We ran r2SCAN on CrIr<sub>3</sub> in Pm-3m, No. 221 and found that its volume is 13.9 Å³ per atom.
We ran HSE06+D3(BJ) on a 2D slab of WMoVSe<sub>6</sub> in Cm, No. 8 (2 layers thick) (remark: doubtful) and found that its electron affinity is 5.04 eV.